Compound & Symmetry & System & Method & Remark & Result \\
\hline
Br4 K1 Tl3 & Pm$\bar{3}$m & - & TASK & - & hole mass (harmonic mean over directions) 0.498 m_e \\
Au2 Cu1 Ga3 Sn3 Zr3 & P$\bar{1}$ & -1% isotropic strain within the (010) plane & DFT-r2SCAN & - & lattice constant a 5.777 Å; lattice constant b 6.073 Å; lattice constant c 7.235 Å; density 9.621 g/cm³; mean distance to the nearest neighbour 2.857 Å; shortest distance from Au to its first shell of neighbours 2.876 Å \\
Al7 In1 N5 P3 & Pm & - & MACE-MPA-0 (machine-learned potential) & - & elastic Debye temperature 549.3 K \\
Ag1 Cu2 Hf3 & Cmm2 & - & PET-MAD-S 1.6 (machine-learned potential) & - & bulk modulus 121 GPa \\
Pt1 Se1 & R3m & +2% isotropic strain within the (0001) plane & DFT-PBEsol & without LO-TO splitting & highest zone-center phonon 224 cm⁻¹ \\
Al1 Pt2 Sr1 Ti1 & I$\bar{4}$m2 & - & PBEsol+SOC & - & density of states within about 0.2 eV of the Fermi level 0.975 states/eV per atom \\
Cd6 O8 Ti1 & Fm$\bar{3}$m & - & LDA+U & without LO-TO splitting & highest zone-center phonon 582 cm⁻¹ \\
As1 F1 Sr1 Zn1 & P4/nmm & - & DFT-PBEsol & - & formation energy -1.91 eV per atom \\
Al4 As3 In1 N2 & R3m & - & HSEsol & - & calculated band gap 0.00 eV \\
As5 Sb1 Sr2 & Cm & - & DFT-r2SCAN & doubtful & hole mass (harmonic mean over directions) 0.449 m_e \\
Al2 Mg3 O6 & R3m & - & AK13 & - & calculated band gap 5.61 eV \\
Ag1 F4 Sb1 & P4/mmm & - & DFT-PBEsol & doubtful & hole mass (harmonic mean over directions) 1.643 m_e \\
Al1 Cu1 & Pmmm & lattice fixed to that of PtAl & DFT-PBEsol & - & mean distance to the nearest neighbour 2.650 Å; mean distance from the Cu site to its 8 nearest neighbours 2.650 Å \\
Ag1 Ba2 O4 Sc1 & P4/mmm & - & SCAN+rVV10 & - & volume 17.6 Å³ per atom \\
Cu3 S3 Se1 V1 & R3m & -0.75% axial strain in the [11$\bar{2}$0] direction & DFT-r2SCAN & - & static dielectric constant 7.5 \\
Al5 Co1 Ni4 & P4/mmm & - & rSCAN & - & formation energy -0.65 eV per atom \\
Sr2CdI6 & P-31m & - & rVV10 & - & volume 42.4 Å³ per atom \\
As4 Be1 Si1 Sn1 Zn1 & I$\bar{4}$ & - & DFT-HSE06 & - & formation energy -0.25 eV per atom \\
Bi3 O10 Sb1 Si2 & P1 & - & DFT-PBEsol & - & mean electronic relative permittivity 4.974; long-wavelength refractive index (mean over directions) 2.230 \\
wolframite NiWO$_4$ & - & - & vdW-DF2 & not the ground state & magnetic moment 0.33 μB per atom \\
Au1 Cl2 H1 Na4 & P2/m & - & r2SCAN+D3(BJ)-ATM & - & electron effective mass 0.30 electron masses \\
InGa4P2Sb3 & R3m & at 4 GPa & PET-MAD-S 1.6 (machine-learned potential) & - & volume 24.9 Å³ per atom \\
Ag1 Cu1 Zn4 & P4/mmm & - & DFT-r2SCAN & - & density 7.205 g/cm³; mean distance to the nearest neighbour 2.495 Å; lattice constant a 3.824 Å; lattice constant c 6.824 Å; mean distance from the Zn site to its 9 nearest neighbours 2.686 Å \\
Ca2 K1 O5 Ta1 & Immm & - & DFT-HSE06 & - & calculated smallest direct gap 4.914 eV; shear modulus (Hill average) 62.02 GPa; Young's modulus (Hill average) 158.4 GPa; Poisson's ratio (Hill average) 0.277; longitudinal speed of sound in a polycrystal 6.425 km/s; transverse speed of sound in a polycrystal 3.567 km/s \\
Fe1 Mg1 Pt2 & P4/mmm & - & rVV10 & - & magnetic moment 0.87 μB per atom \\
HfZrPd2 & Pmmm & - & DFT-HSE06 & - & volume 18.5 Å³ per atom \\
Ti3Si4C7 & R3m & - & DFT-HSE06 & - & formation energy -0.21 eV per atom \\
Ag1 Br1 C1 O1 & Pmn2$_1$ & - & HSE06+D3 & - & lowest optical phonon at the zone centre (negative if imaginary) 32.68 cm⁻¹ \\
Ta3 V2 & R$\bar{3}$m & - & DFT-r2SCAN & - & density 13.21 g/cm³; mean distance to the nearest neighbour 2.692 Å; lattice constant a 4.514 Å; lattice constant c 13.78 Å; mean distance from the Ta site to its 8 nearest neighbours 2.788 Å \\
Ga1 Ti1 Zn2 & P4/mmm & - & DFT-PBEsol & - & formation energy -0.37 eV per atom \\
Sb2 Se1 Zn1 & R3m & - & PET-OMAD-S+D3(BJ) (machine-learned potential) & without LO-TO splitting & highest zone-center phonon 214 cm⁻¹ \\
In1 Mg7 & Fm$\bar{3}$m & - & PET-MAD-S 1.6 (machine-learned potential) & without LO-TO splitting & highest zone-center phonon 261 cm⁻¹ \\